Simulation summary

* triclinic Cs$_{24}$Cr$_{7}$O$_{25}$(SO$_{3}$) (space group P1, #1): DFT-HSE06 ΔH$_{f}$ -1.68 eV per atom
* orthorhombic ScMn$_{2}$ (space group Cmcm, #63): DFT-r2SCAN ΔH$_{f}$ -0.13 eV per atom
* cubic AlCr$_{4}$Te$_{8}$ (space group F$\bar{4}$3m, #216): DFT-r2SCAN ΔH$_{f}$ -0.45 eV per atom
* rhombohedral Ba$_{4}$PtTi$_{3}$O$_{12}$ (space group R$\bar{3}$m, #166): DFT-PBEsol ΔH$_{f}$ -2.82 eV per atom
* orthorhombic GaTi$_{7}$O$_{16}$ (space group Immm, #71): r2SCANh ΔH$_{f}$ -3.09 eV per atom
* ErAsSe (space group Pnma): r2SCAN+rVV10 ΔH$_{f}$ -1.68 eV per atom
* monoclinic Ti$_{2}$WO$_{6}$ (space group P2$_{1}$/c, #14): r2SCAN+U ΔH$_{f}$ -2.85 eV per atom
* trigonal Nb$_{2}$PtTe$_{6}$ (space group P$\bar{3}$1m, #162): vdW-DF-cx ΔH$_{f}$ -0.25 eV per atom
* 6H-Ba$_{4}$Ta$_{2}$O$_{9}$ (space group P6$_{3}$/m, #176): r2SCAN+rVV10 ΔH$_{f}$ -3.28 eV per atom
* tetragonal Mg$_{11}$Cd$_{4}$BeTe$_{16}$ (space group I$\bar{4}$2m, #121): HSEsol ΔH$_{f}$ -0.85 eV per atom
* cubic Ni$_{7}$Si (space group Fm$\bar{3}$m, #225): DFT-r2SCAN ΔH$_{f}$ -0.20 eV per atom
* monoclinic Sn$_{3}$GeO$_{5}$ (space group P2$_{1}$, #4): r2SCANh ΔH$_{f}$ -1.45 eV per atom
* In2Te3 (space group P-3m1): r2SCAN+rVV10 ΔH$_{f}$ -0.36 eV per atom; vs experiment: In2Te3 (F-43m): formation enthalpy = -45.8 kcal/mol (298 K)
* monoclinic La$_{2}$SiO$_{5}$ (space group P2$_{1}$/c, #14): DFT-r2SCAN ΔH$_{f}$ -3.60 eV per atom
* cubic TaW (space group Fd$\bar{3}$m, #227): BEEF-vdW ΔH$_{f}$ -0.07 eV per atom
* Ag5In2O6 (space group P-31m): DFT-r2SCAN ΔH$_{f}$ -0.80 eV per atom